First-principles data

crystal	case	theory	remark	piezoelectric constant d33,f of a clamped film (along its normal) [pm/V]
GaN (wurtzite), Sc content 41.7% of cation sites	(0001) film, biaxial strain ε = +2%, one Ga₂₈Sc₂₀N₄₈ quasirandom cell, no domain walls	r2SCAN+rVV10	this method missed its lab check	18.94